Computed values

Calculations on O on F's site in LiTiF5 (space group C2/c) (site 4e at 0 0.93 0.25, in the growth that favours it most) with r2SCAN with HSE06 band edges (remark: further charges may be stable) yield an E_form at the VBM (q = +2) of -0.71 eV, an E_form at the VBM (q = +1) of 0.28 eV, an E_form at the VBM (q = 0) of 2.02 eV and an E_form at the VBM (q = -1) of 4.68 eV.

With HSE06 on a learned potential's paths, we obtain for migration of the O vacancy in Sr₂FeTaO₆ (strontium iron tantalum oxide) (space group P2₁/c, no. 14) (ion charge: -2, path: the easiest) a diffusion barrier of 0.78 eV.

With r2SCAN with HSE06 band edges, we obtain for Ni on the Hf site (Ni_Hf) in Sr₇Hf(BO₃)₆ (space group R-3, no. 148) (remark: further charges may be stable) an emission FWHM at room temperature for electron capture in charge state -1 of 0.77 eV.

Calculations on the vacancy-Cl pair (Vac_Al–Cl_O) in alpha-alumina with PBE0 (remark: Cl_O–v_Al can rearrange into a lower defect) yield a donor level (1+/0) above Ev of 1.69 eV, an acceptor ionization energy (0/1−) of 2.09 eV and a double acceptor level (1−/2−) above Ev of 2.45 eV.